Simulation summary

[CCSD(T)//ωB97X-D3(BJ)] MnF⁻ + O dissociation channel of electron attachment to an isolated MnOF molecule (remark: not checked against measurements): thermochemical threshold energy at 0 K = 2.75 eV
[B2GP-PLYP-D3(BJ)//ωB97X-D3(BJ)] gas-phase dissociative ionization e⁻ + PCl2(NHMe) → PCl(NHMe)⁺ + Cl + 2 e⁻ (remark: not checked against measurements): thermochemical threshold energy at 0 K = 10.27 eV